DFT results

According to transition-state theory on optB88-vdW//r²SCAN+rVV10, the reaction O-H* + Ru(acac)2(CO)2 → O-Ru(acac)(CO)2* + Hacac (Ru(acac)2(CO)2 = bis(acetylacetonato)dicarbonylruthenium) on amorphous MoO₃ with an OH density of 4.1 nm⁻², as a model of native Mo oxide (A = 1.46 nm², P = 10 Pa) (remark: r2SCAN+rVV10 missed its lab check on sticking probabilities; an upper limit; from a constrained structure, not a true saddle; one patch of a glass that a learned potential made; with estimated vibrations) has a Arrhenius activation energy of the reaction from the adsorbed state (250 °C) of 0.69 eV, a log10 of the rate constant of the reaction from the adsorbed state in s⁻¹ (250 °C) of 4.4 and a log10 of the reaction probability per collision (250 °C) of -3.1.